First-principles data

compound; symmetry; case; functional; remark; ΔE_sub [eV]
In4AlN2As3; Cm, no. 8; In-site Si (next to 4 As), 1 in 12; GAM; -; -0.49
NaIrPb2O6; R3; In substituting for Pb (site 1 of 2), 1 in 6; r2SCAN; -; -1.14
Ga8Te3Se4S; P1, no. 1; Te-site As (site 1 of 3), 1 in 6; SevenNet-l3i5+D3(BJ) (machine-learned potential); -; 0.54
In5AlP4As2; P-4m2, no. 115; In-site Ga (next to 4 As), 1 in 20; PBEsol; -; -0.25
TiIrCoAl; F-43m; Fe substituting for Ir, 1 in 8; PET-OMat-S (machine-learned potential); -; 1.10
chalcopyrite copper indium telluride; -; In-site Sb, 1 in 8; PET-OMat-S (machine-learned potential); -; 1.35
L12 TiIr3; Pm-3m, no. 221; Ti-site Ag, 1 in 8; AM05; doubtful: it includes the strain energy of another functional's geometry; 4.90
Ca2Pt7GaSi3; I-4m2; As substituting for Si (5-fold site), 1 in 6; HSE06; -; 0.80